* Hf2SeBr5 [Amm2, No. 38]: rev-vdW-DF2 calculated band-gap energy 0.00 eV
* Cu4SeCl4 [I-4, No. 82]: r²SCAN+rVV10 calculated band-gap energy 0.00 eV
* Ba3Hf2SbO9 [P3m1, No. 156]: HSE06 calculated band-gap energy 3.21 eV
* Cs3SbSe4 [I-43m]: r²SCAN+rVV10 calculated band-gap energy 2.06 eV
* Zr-Ta-Tc compound ZrTa2Tc3 [P-3m1, No. 164]: r2SCAN calculated band-gap energy 0.00 eV
* calcium zirconium selenide (CaZrSe2) [R-3m, No. 166]: r2SCAN calculated band-gap energy 0.00 eV
* sodium mercury titanium oxide (Na2HgTiO4) [Amm2, No. 38]: r²SCAN+rVV10 calculated band-gap energy 1.23 eV
* silver zinc vanadium oxide (AgZnVO4) [I-4, No. 82]: HSE06 calculated band-gap energy 3.77 eV
* nickel aluminum silicide (NiAlSi2) [P3m1, No. 156]: r2SCAN calculated band-gap energy 0.00 eV
* Mg2OsSi [P63/mmc]: r2SCAN calculated band-gap energy 0.00 eV
* CsAlSiO4 [F-43m, No. 216]: HSE06 calculated band-gap energy 6.54 eV
* brannerite-type MgV2O6 [C2/m]: HSE06 calculated band-gap energy 4.05 eV
* Ba2Mg2GeN4 [Ibam, No. 72]: r2SCAN calculated band-gap energy 2.17 eV
* cubic perovskite KPaO3: HSE06 calculated band-gap energy 5.02 eV
* lithium lead tin sulfide (Li2PbSnS4) [I-42m, No. 121]: G0W0 with spin-orbit coupling calculated band-gap energy 2.49 eV
* BiInTe3 [R3m]: HSE06+D3 calculated band-gap energy 0.26 eV